{"formula": "BiNiUO6", "sg": "P-3", "xc": "r2SCAN+U", "magnitude of the spin contribution to the nickel magnetic moment in the presence of SOC [Bohr magnetons]": 1.65}
{"formula": "shandite-type Sn2Rh3S2", "xc": "r2SCAN", "magnitude of the spin contribution to the rhodium magnetic moment in the presence of SOC [Bohr magnetons]": 0.17, "total spin magnetic moment with spin-orbit coupling [μB per formula unit]": 0.58}
{"formula": "Os3U2Si5", "sg": "#15", "xc": "r2SCAN", "magnitude of the spin contribution to the uranium magnetic moment in the presence of SOC [Bohr magnetons]": 1.86}
{"formula": "PaCe2Ca3P6", "sg": "#12", "xc": "r2SCAN", "magnitude of the spin contribution to the cerium magnetic moment in the presence of SOC [Bohr magnetons]": 0.55, "total spin magnetic moment with spin-orbit coupling [μB per formula unit]": 0.97}